Formula  Case  Theory  D(E) averaged from about 0.2 eV below to about 0.2 eV above EF [states/eV per atom]  Average Fermi velocity [10⁵ m/s]
L10 RhV  pressurized to 9 GPa  SCAN  0.975  4.735